First-principles data

r²SCAN with spin–orbit coupling gives cubic TlI (remark: The undoped crystal's own electrons and holes change the coefficient by 10 μV/K or more up to 10¹⁸ per cm³ at 900 K, and the second set's often at heavier doping and lower temperature too. Those values hang on the gap, and on giving electrons and holes the same relaxation time. r2SCAN usually makes a gap too narrow. HSE06 gives these bands a gap of 1.26 eV) an intrinsic electrical conductivity divided by the relaxation time at 600 K of 0.00040 ×10¹⁸ per Ω m s and an intrinsic electrical conductivity divided by the relaxation time at 900 K of 0.022 ×10¹⁸ per Ω m s. HSE06 with spin–orbit coupling predicts that ZrTi2N4 (Cmcm) has an undoped electrical conductivity over relaxation time along the c axis at 300 K of 15 ×10¹⁸ per Ω m s, an undoped electrical conductivity over relaxation time along the c axis at 600 K of 18 ×10¹⁸ per Ω m s and an undoped electrical conductivity over relaxation time along the c axis at 900 K of 21 ×10¹⁸ per Ω m s. r²SCAN with spin–orbit coupling predicts that Cu2BaGeSeS3 (P1) (remark: The undoped crystal's own electrons and holes change the coefficient by 10 μV/K or more up to 10¹⁸ per cm³ at 900 K, and the second set's often at heavier doping and lower temperature too. Those values hang on the gap, and on giving electrons and holes the same relaxation time. r2SCAN usually makes a gap too narrow. HSE06 gives these bands a gap of 1.60 eV) has an intrinsic electrical conductivity divided by the relaxation time at 600 K of 0.0014 ×10¹⁸ per Ω m s and an intrinsic electrical conductivity divided by the relaxation time at 900 K of 0.033 ×10¹⁸ per Ω m s. r²SCAN with spin–orbit coupling gives Bi2Ge2S5 (P-3m1) (remark: The undoped crystal's own electrons and holes change the coefficient by 10 μV/K or more up to 10¹⁹ per cm³ at 600 K and up to 10²⁰ at 900 K, and the second set's often at heavier doping and lower temperature too. Those values hang on the gap, and on giving electrons and holes the same relaxation time. r2SCAN usually makes a gap too narrow. HSE06 gives these bands a gap of 0.62 eV) an a-axis electrical conductivity per relaxation time σ/τ of the undoped material at 300 K of 0.0012 ×10¹⁸ per Ω m s, an a-axis electrical conductivity per relaxation time σ/τ of the undoped material at 600 K of 0.16 ×10¹⁸ per Ω m s, an a-axis electrical conductivity per relaxation time σ/τ of the undoped material at 900 K of 1.0 ×10¹⁸ per Ω m s, an undoped electrical conductivity over relaxation time along the c axis at 300 K of 0.0010 ×10¹⁸ per Ω m s, an undoped electrical conductivity over relaxation time along the c axis at 600 K of 0.097 ×10¹⁸ per Ω m s and an undoped electrical conductivity over relaxation time along the c axis at 900 K of 0.45 ×10¹⁸ per Ω m s. r²SCAN with spin–orbit coupling gives In2BaP2 (P2_1/m) (remark: The undoped crystal's own electrons and holes change the coefficient by 10 μV/K or more up to 10¹⁹ per cm³ at 900 K, and the second set's often at heavier doping and lower temperature too. Those values hang on the gap, and on giving electrons and holes the same relaxation time. r2SCAN usually makes a gap too narrow. HSE06 gives these bands a gap of 0.96 eV) an intrinsic conductivity per unit relaxation time (σ/τ) along the best-conducting principal axis at T = 600 K of 0.011 ×10¹⁸ per Ω m s, an intrinsic conductivity per unit relaxation time (σ/τ) along the best-conducting principal axis at T = 900 K of 0.19 ×10¹⁸ per Ω m s, an electrical conductivity divided by relaxation time (undoped, second-best conducting axis, 600 K) of 0.0051 ×10¹⁸ per Ω m s, an electrical conductivity divided by relaxation time (undoped, second-best conducting axis, 900 K) of 0.078 ×10¹⁸ per Ω m s, an undoped σ/τ along the least conducting axis at 600 K of 0.0012 ×10¹⁸ per Ω m s and an undoped σ/τ along the least conducting axis at 900 K of 0.019 ×10¹⁸ per Ω m s. HSE06 with spin–orbit coupling gives Cd2SrSb2 (P-3m1) an intrinsic electrical conductivity divided by the relaxation time at 300 K of 0.00053 ×10¹⁸ per Ω m s, an intrinsic electrical conductivity divided by the relaxation time at 600 K of 0.076 ×10¹⁸ per Ω m s and an intrinsic electrical conductivity divided by the relaxation time at 900 K of 0.53 ×10¹⁸ per Ω m s. r²SCAN with spin–orbit coupling gives CdSb-type ZnSb (remark: The undoped crystal's own electrons and holes change the coefficient by 10 μV/K or more up to 10¹⁹ per cm³ at 600 K and up to 10¹⁹ at 900 K, and the second set's often at heavier doping and lower temperature too. Those values, of which some even have their sign reversed, hang on the gap, and on giving electrons and holes the same relaxation time. r2SCAN usually makes a gap too narrow. HSE06 gives these bands a gap of 0.57 eV) an a-axis electrical conductivity per relaxation time σ/τ of the undoped material at 300 K of 0.0035 ×10¹⁸ per Ω m s, an a-axis electrical conductivity per relaxation time σ/τ of the undoped material at 600 K of 0.25 ×10¹⁸ per Ω m s, an a-axis electrical conductivity per relaxation time σ/τ of the undoped material at 900 K of 1.3 ×10¹⁸ per Ω m s, a σbb/τ at zero doping and T = 300 K of 0.0031 ×10¹⁸ per Ω m s, a σbb/τ at zero doping and T = 600 K of 0.23 ×10¹⁸ per Ω m s and a σbb/τ at zero doping and T = 900 K of 1.3 ×10¹⁸ per Ω m s. r²SCAN with spin–orbit coupling gives Ba3In2O5Te (P4/mmm) (remark: The undoped crystal's own electrons and holes change the coefficient by 10 μV/K or more up to 10¹⁹ per cm³ at 300 K, up to 10²⁰ at 600 K and up to 10²⁰ at 900 K, and the second set's often at heavier doping and lower temperature too. Those values, of which some even have their sign reversed, hang on the gap, and on giving electrons and holes the same relaxation time. r2SCAN usually makes a gap too narrow. HSE06 gives these bands a gap of 0.42 eV) an intrinsic electrical conductivity divided by the relaxation time at 300 K of 0.64 ×10¹⁸ per Ω m s, an intrinsic electrical conductivity divided by the relaxation time at 600 K of 2.0 ×10¹⁸ per Ω m s and an intrinsic electrical conductivity divided by the relaxation time at 900 K of 4.0 ×10¹⁸ per Ω m s. r²SCAN with spin–orbit coupling gives ZnMg2N2 (I4/mmm) (remark: The undoped crystal's own electrons and holes change the coefficient by 10 μV/K or more up to 10¹⁸ per cm³ at 600 K and up to 10¹⁹ at 900 K, and the second set's often at heavier doping and lower temperature too. Those values, of which some even have their sign reversed, hang on the gap, and on giving electrons and holes the same relaxation time. r2SCAN usually makes a gap too narrow. HSE06 gives these bands a gap of 1.33 eV) an intrinsic electrical conductivity divided by the relaxation time at 600 K of 0.018 ×10¹⁸ per Ω m s and an intrinsic electrical conductivity divided by the relaxation time at 900 K of 0.33 ×10¹⁸ per Ω m s. r²SCAN with spin–orbit coupling gives CdBa2As2 (Cmc2_1) (remark: The undoped crystal's own electrons and holes change the coefficient by 10 μV/K or more up to 10¹⁸ per cm³ at 900 K, and the second set's often at heavier doping and lower temperature too. Those values hang on the gap, and on giving electrons and holes the same relaxation time. r2SCAN usually makes a gap too narrow. HSE06 gives these bands a gap of 1.03 eV) an intrinsic electrical conductivity divided by the relaxation time at 600 K of 0.0013 ×10¹⁸ per Ω m s and an intrinsic electrical conductivity divided by the relaxation time at 900 K of 0.031 ×10¹⁸ per Ω m s. HSE06 with spin–orbit coupling predicts that BaSb3 (C2/m) has an undoped σ/τ along the least conducting axis at 300 K of 13 ×10¹⁸ per Ω m s, an undoped σ/τ along the least conducting axis at 600 K of 15 ×10¹⁸ per Ω m s and an undoped σ/τ along the least conducting axis at 900 K of 17 ×10¹⁸ per Ω m s. HSE06 hybrid DFT gives NdPt3B (P4mm) an a-axis electrical conductivity per relaxation time σ/τ of the undoped material at 300 K of 330 ×10¹⁸ per Ω m s, an a-axis electrical conductivity per relaxation time σ/τ of the undoped material at 600 K of 330 ×10¹⁸ per Ω m s, an a-axis electrical conductivity per relaxation time σ/τ of the undoped material at 900 K of 330 ×10¹⁸ per Ω m s, an undoped electrical conductivity over relaxation time along the c axis at 300 K of 380 ×10¹⁸ per Ω m s, an undoped electrical conductivity over relaxation time along the c axis at 600 K of 380 ×10¹⁸ per Ω m s and an undoped electrical conductivity over relaxation time along the c axis at 900 K of 380 ×10¹⁸ per Ω m s. r²SCAN with spin–orbit coupling predicts that Rb3BAs2 (C2/c) has an intrinsic conductivity per unit relaxation time (σ/τ) along the best-conducting principal axis at T = 900 K of 0.00014 ×10¹⁸ per Ω m s, an electrical conductivity divided by relaxation time (undoped, second-best conducting axis, 900 K) of 9.3e-05 ×10¹⁸ per Ω m s and an undoped σ/τ along the least conducting axis at 900 K of 5.9e-05 ×10¹⁸ per Ω m s. HSE06 with spin–orbit coupling predicts that CuAlTeS (I212121) has an intrinsic electrical conductivity divided by the relaxation time at 900 K of 0.00018 ×10¹⁸ per Ω m s. HSE06 with spin–orbit coupling predicts that Ba2MgBi2 (Ibam) has an a-axis electrical conductivity per relaxation time σ/τ of the undoped material at 300 K of 2.5e-05 ×10¹⁸ per Ω m s, an a-axis electrical conductivity per relaxation time σ/τ of the undoped material at 600 K of 0.015 ×10¹⁸ per Ω m s, an a-axis electrical conductivity per relaxation time σ/τ of the undoped material at 900 K of 0.20 ×10¹⁸ per Ω m s, a σbb/τ at zero doping and T = 300 K of 0.00010 ×10¹⁸ per Ω m s, a σbb/τ at zero doping and T = 600 K of 0.041 ×10¹⁸ per Ω m s and a σbb/τ at zero doping and T = 900 K of 0.39 ×10¹⁸ per Ω m s. r²SCAN with spin–orbit coupling predicts that Cd4MgO5 (I-4) (remark: The undoped crystal's own electrons and holes change the coefficient by 10 μV/K or more up to 10¹⁸ per cm³ at 600 K and up to 10¹⁹ at 900 K, and the second set's often at heavier doping and lower temperature too. Those values, of which some even have their sign reversed, hang on the gap, and on giving electrons and holes the same relaxation time. r2SCAN usually makes a gap too narrow. HSE06 gives these bands a gap of 1.62 eV) has an a-axis electrical conductivity per relaxation time σ/τ of the undoped material at 600 K of 0.014 ×10¹⁸ per Ω m s, an a-axis electrical conductivity per relaxation time σ/τ of the undoped material at 900 K of 0.22 ×10¹⁸ per Ω m s, an undoped electrical conductivity over relaxation time along the c axis at 600 K of 0.014 ×10¹⁸ per Ω m s and an undoped electrical conductivity over relaxation time along the c axis at 900 K of 0.22 ×10¹⁸ per Ω m s.